Simulation summary

CoCuO4 in I41md (at 4 GPa) was studied in MS0, where its electronic density of states near the Fermi level (within about 0.4 eV) equals 0.466 states/eV per atom and its spin polarization ratio near the Fermi energy equals -45.29 %. tantalum platinum telluride (TaPtTe5) in Cmcm, No. 63 (+3% biaxial strain in the (010) plane, other dimensions held) was studied in r2SCAN+D3(BJ), where its electronic density of states near the Fermi level (within about 0.4 eV) equals 0.313 states/eV per atom, its E_strain equals 23.39 meV per atom and its mean in-plane stress (negative in compression) equals 4.204 GPa.